Calculated properties

According to RPBE, Ti at the (11-21)[1-100] symmetric tilt grain boundary in hcp Ru (1.19 solute atoms per nm²) (remark: the same calculation in r2SCAN missed its lab check) has a minimum segregation energy over all sites, relative to the most stable bulk Ru site (negative if bound) of -0.39 eV.